DFT results

We ran r2SCAN+rVV10 on the reaction O-InEt2* + O3 → O-InEt(OOOEt)* (oxidant's insertion; following O-H* + InEt3 → O-InEt2* + C2H6; the grafted In is bonded to one O and one OH of the surface) on silanol-terminated SiO2(101) in the α-cristobalite structure, α_OH = 4.9 OH/nm² (single silanols only) (slab model with a 1.63 nm² lateral cell) (remark: an electron probably moves on adsorption; the surface has already gained unpaired spins) and found that its zero-point correction to the adsorption energy before reaction is -0.04 eV.
We ran r2SCAN+rVV10 on Pb-substituted perovskite SrTiO3 (1 Pb on Sr sites per 8 formula units) (under stress-free conditions) (remark: not checked against measurements) and found that its energy relative to 0.875 perovskite SrTiO3 + 0.125 perovskite PbTiO3 is 9.4 meV per formula unit.
We ran DFT-LDA on rutile-structured TiO2 with Bi-for-Ti and F-for-O substitutions (1 and 1, respectively, per 16-f.u. supercell) (minimum-energy configuration among those tried, full stress relaxation, space group 42, ideal-rutile a ≤ b) (remark: the same calculation in PBEsol on the r2SCAN+rVV10 structure missed its lab check; the rutile cell can't hold a distortion that may lower it) and found that its optical permittivity along a is 7.10, its optical permittivity along b is 7.10 and its optical permittivity along c is 8.51.
We ran harmonic transition-state theory on optB88-vdW//rev-vdW-DF2 on the surface reaction SiH2Cl2* → SiH2Cl* + Cl* on silicon-terminated TaSi2(10-12) precovered with 3.9 N(CH3)2/nm² (slab area 1.53 × 10⁻¹⁴ cm² per cell) (remark: the same calculation in rev-vdW-DF2 missed its lab check on clean surfaces' barriers; the layer rearranges into a higher form than its reference, and a lower one may exist; further bonds break past the saddle) and found that its log10 of the backward rate constant in s⁻¹ (300 °C, per site at unit coverages) is 2.4 and its log10 of the reaction probability per collision from the gas (300 °C, if the layer doesn't block it) is -8.8.
When an O atom (bonded to 2 Ga and 1 Zn; 3.27 Å from the defect) at interstitial H (charge -1; as a hydroxyl; nearest metals Ga at 2.5 Å, Zn at 2.5 Å, Zn at 2.6 Å, Ga at 2.7 Å and In at 2.9 Å) in amorphous 1:3:2 indium-gallium-zinc oxide is calculated with r2SCAN meta-GGA (remark: not checked against measurements; a learned potential made the glass; metals trap two of the electrons, and in HSE06 such forms are almost never as stable as charge +1; includes a lasting rearrangement of the glass; without the cell's charged background, about 0.2 eV higher per unit of positive charge; with the core hole its sign may differ), the initial-state O 1s binding-energy shift (relative to its element's mean in the defect-free film) is -0.39 eV and the initial-state O 1s binding-energy shift (relative to the same atom without the defect) is -0.51 eV.
We ran RPBE on rescaled r2SCAN geometries on one bromine atom captured by a single vacancy in cubic Pt (platinum) (Fm-3m) (equilibrated vacancies, P_HBr = P_H2 = 1 bar, provided no compound phase forms) (remark: not checked against measurements; run without spin, though r2SCAN would give the crystal moments) and found that its log10 of the solubility in Br atoms per host atom (100 °C) is -50.2, its log10 of the solubility in Br atoms per host atom (400 °C) is -29.5 and its log10 of the solubility in Br atoms per host atom (800 °C) is -19.8.
We ran r2SCAN meta-GGA on chlorine interstitial (Cl_i) in amorphous In-Zn oxide with In:Zn = 1:5 (remark: a learned potential made the glass; not checked against measurements; a lower hop is often missed; one hop doesn't show how mobile it is) and found that its standard deviation over sites of the lowest single-hop barrier (charge -1, Cl moves to another place) is 0.33 eV.
We ran rev-vdW-DF2 on bond scission in adsorbed SiBr2CH3 yielding SiBrCH3* + Br* on the Si/Ti-terminated (131) plane of the C54 polymorph of TiSi2 (Miller indices for a < b < c) (remark: not checked against measurements) and found that its reaction energy (each species adsorbed separately) is -0.33 eV.
We ran r2SCAN+rVV10 on 3/4-ML F-covered GaN(0001) (ML = one F per top Ga) after uptake of 5.7 HF per nm² (periodic surface cell, 1.05 nm² in area) (remark: a rebuilt layer, which a real surface needn't reach; from a provisional projection; the polar slab has an unscreened field) and found that its mean ICOHP of the intact back bonds to F, N before the modification (surface Ga bonded to 1 F of the added atoms) is -5.33 eV and its mean ICOHP of the intact back bonds to F, N after the modification (surface Ga bonded to 1 F of the added atoms) is -5.16 eV.
When a cluster of 6 antimony atoms on an octahedrally coordinated (1T) SnS2 monolayer (minimum-energy piled-up or vertical arrangement) is calculated with r2SCAN+rVV10, the shortest Sb-Sb distance within the cluster is 2.84 Å, the shortest distance to a surface S atom is 3.33 Å, the net Bader charge on the cluster is 0.25 e, the net Hirshfeld spin moment on the cluster is 0.0 μB and the adhesion energy against the free cluster frozen in this shape (positive if bound) is 0.82 eV.
We ran RPBE on rescaled r2SCAN geometries on an unsupported (111) film with a thickness of 0.69 nm, made of cubic Al (aluminum) (Fm-3m) (number of atomic layers: 3, T: 300 K, transport axis: [1-21]) (remark: not checked against measurements) and found that its ballistic conductance per width is 12.0 G₀/nm, its ballistic conductance per cross-sectional area is 1.32 ×10¹⁵ S/m² and its ratio to the bulk's ballistic conductance per area is 0.889.
When a slab model of the monoclinic Hf0.5Zr0.5O2 (-111) surface (P21/c, free-standing, 6 cation layers) (plane-by-plane Hf–Zr alternation, no passivation, Sc_Hf ×2 and V_O ×1 per 44 Å², dopants in the outermost cation plane) is calculated with r2SCAN+rVV10 (remark: this method missed its lab check), the segregation energy from the film's middle (negative if favorable) is -0.760 eV per Sc.
When V_O–N complex near the a-HfO2/a-InGa3Zn2O8 interface (z = 1.0 Å into amorphous HfO2, with z = 0 at interface 1) is calculated with HISS (remark: one site in one model; includes a wider rearrangement of the stack; a lower structure may be missing; the defect moves or rebonds away from this site; not checked against measurements), the passivation reaction energy (negative if exothermic) exchanging atoms with N2 molecules (Fermi level at mid-gap of amorphous InGa3Zn2O8) is -0.11 eV and the passivation reaction energy (negative if exothermic) from NH3, releasing 3/2 H2 (Fermi level at mid-gap of amorphous InGa3Zn2O8) is 1.12 eV.
When the reaction N-H* + Zr(OMe)4 → N-Zr(OMe)3* + MeOH (first ligand exchange) on (0001)-oriented beta-Si3N4 with surface concentrations of 6.0 NH2/nm2 and 6.0 NH/nm2 (simulation box cross-sectional area: 1.50 nm2) is calculated with r2SCAN+rVV10, the highest occupied level of the slab (before the step, relative to vacuum) is -4.24 eV, the lowest unoccupied level of the slab (before the step, relative to vacuum) is -0.54 eV and the change in the cell's outward dipole (at the transition state, from the surface before the step) is -0.08 e Å.
We ran r2SCAN meta-GGA on a single N atom inserted into amorphous Mo2C (one cell, lowest-energy site, Mo neighbor distances 2.11, 2.12, 2.16, 2.20, 2.26, 2.35 Å) (remark: a most stable site has a host atom moved to another place, and a lower one may have been missed; a learned potential made the glass) and found that its vibrational frequency of N in the fixed host (lowest of three modes) is 380 cm⁻¹, its vibrational frequency of N in the fixed host (middle of three modes) is 464 cm⁻¹ and its vibrational frequency of N in the fixed host (highest of three modes) is 608 cm⁻¹.
When Mo((CH3)3CN)2Cl2 adsorbed on Mo(110) precovered with 14.3 Al per nm² (slab area 1.75 × 10⁻¹⁴ cm² per cell) is calculated with r2SCAN+rVV10//rev-vdW-DF2 (remark: the same calculation in rev-vdW-DF2 missed its lab check on clean surfaces; an adsorbed state may be short-lived; it may split as it lands), the adsorption energy (negative if bound) is -2.97 eV.
We ran rev-vdW-DF2//r2SCAN+rVV10 on the removal of one surface atom as Ta(g) on Ta(110) slab, initially bare, with O surface coverage of 4.3 atoms per square nanometre (periodic surface cell, 0.92 nm² in area) (remark: not checked against measurements; an upper bound) and found that its removal energy (at the easiest site found, with any ligands taken from the surface) is 9.02 eV.
When an O atom (bonded to 1 Ga and 2 Zn; 3.45 Å from the defect) at interstitial H (charge +1; as a hydroxyl; nearest metals Ga at 2.4 Å, Zn at 2.6 Å, Ga at 3.2 Å, Zn at 3.4 Å and Zn at 3.6 Å) in Ga-Zn-O in the amorphous phase (Ga:Zn at. ratio 1:1) is calculated with r2SCAN meta-GGA (remark: such values missed their lab check; a learned potential made the glass; includes a lasting rearrangement of the glass), the quadrupole coupling C_Q of ¹⁷O is 4.26 MHz and the field-gradient asymmetry η is 0.52.
When Bi on Si's site in diamond cubic Si (Fd-3m) (charge 0, spin 1/2, about Td symmetry, nucleus: Si with 4 Si at 2.36 Å, 5.91 Å from the atom with the most spin, mean of 24 alike) is calculated with DD-PBE0 on HSE06 geometries (remark: the cell is far too small for this state; rough, as it's sensitive to the k-mesh; the isotropic part lacks core polarization), the isotropic ²⁹Si hyperfine coupling a is -6.74 MHz and the axial ²⁹Si hyperfine coupling b (A∥ = a + 2b) is -0.12 MHz.
When the gas-phase dissociative electron attachment e⁻ + V(NtBu)Br3 → V(NtBu)Br2⁻ + Br is calculated with PBE0-D3(BJ)//ωB97X-D3(BJ) (remark: not checked against measurements; the double hybrid and the other functionals disagree), the thermochemical threshold energy at 0 K is 0.43 eV.
We ran LAK with a full core hole on r2SCAN geometries on an O atom (neighbours Ga at 1.84 Å (which has 4 O), Ga at 1.85 Å (5 O), Zn at 2.09 Å (4 O)) in amorphous Ga-Zn oxide (Ga:Zn = 2:1) (defect-free, quenched sample 4, 1 eV broadening, energy scale calibrated to ZnO's measured peak) (remark: such values missed their lab check; a learned potential made the glass) and found that its onset of the O K-edge absorption (where the cross-section reaches 0.25 Mb) is 532.42 eV, its centroid of the O K-edge absorption (over 528 to 548 eV) is 538.70 eV, its peak energy of the O K-edge absorption (1st of 3 peaks) is 534.8 eV, its peak energy of the O K-edge absorption (2nd of 3 peaks) is 539.4 eV and its peak energy of the O K-edge absorption (3rd of 3 peaks) is 545.4 eV.
When a wurtzite Al0.67Sc0.33N(0001) capacitor with short-circuited W(110) electrodes (8 cation planes thick, ordered alloy with zigzag chains of the rarer cation, bcc W strained to fit the film, abrupt single-domain model, with 1/3 N added for each outermost cation at its top interface, polarized away from the top interface) is calculated with r2SCAN+rVV10 (remark: not checked against measurements), the out-of-plane electric field in the film (negative if it opposes the polarization) is 1.4 MV/cm.
We ran rev-vdW-DF2//r2SCAN+rVV10 on the reaction 1/2 F2(g) → F(surface) on W(110) precovered with 0.5 ML O in threefold hollow sites (2×1), with 3.5 F/nm² then adsorbed (periodic surface cell, 1.13 nm² in area) (remark: r2SCAN+rVV10 missed its lab check) and found that its mean reaction energy (from zero up to this coverage) is -3.76 eV.
When an O atom (neighbours Ga at 1.86 Å (which has 4 O), Zn at 2.05 Å (5 O), Zn at 2.06 Å (4 O), In at 2.20 Å (5 O); 2.38 Å from the defect) at an O vacancy with one H 2.7 Å away (charge -1; as H on metal; the missing O was bonded to 1 In and 2 Zn; the metals nearest to the vacant site are Zn at 1.2 Å, Zn at 1.8 Å, In at 2.3 Å, Ga at 2.9 Å and Ga at 2.9 Å) in InGaZnO4 in the amorphous state is calculated with LAK on r2SCAN geometries (remark: such values missed their lab check; a learned potential made the glass; metals trap two of the electrons, and in HSE06 such forms are almost never as stable as charge +1; the sign means little, as η is near 1), the quadrupole coupling C_Q of ¹⁷O is 1.13 MHz and the field-gradient asymmetry η is 0.83.